[r²SCAN+rVV10] otherwise H-covered Si(110), band of the Si-H stretch of SiH bonded to three Si (2 modes per cell) at the reacting site before the step BH3(g) → BH2* + H* (at two bonded surface atoms (bare Si and bare Si)), 1.3 nm² cell: harmonic wavenumber (intensity-weighted mean) = 2135 cm-1, anharmonic wavenumber (Morse estimate) = 2055 cm-1, harmonic wavenumber with D in place of H = 1535 cm-1
[GGA-PBEsol] amorphous SiO2 slab bearing 4.1 OH per square nanometer of surface, band of the C-H stretch of CH2 bonded to C and N (the lower in wavenumber of 2 such; one mode per cell) at the reacting site before the step O-H* + O-Hf(NEtMe)3* → (O)2Hf(NEtMe)2* + HNEtMe (earlier: Hf(NEtMe)4 binds at O-H and loses NEtMe as HNEtMe), 1.5 nm² cell (remark: such values missed their lab check in r2SCAN+rVV10; one small patch, and a learned potential made the glass): harmonic wavenumber = 2861 cm-1